First-principles data

formula; symmetry; case; functional; result
ordered MoS1.5Se0.5; P3m1; +1.5% biaxial strain parallel to (0001); DFT (PBEsol); electron effective mass 0.62 m_e
SrBaDySbO6; F-43m; -; r2SCAN meta-GGA; magnetic moment 0.50 μB/atom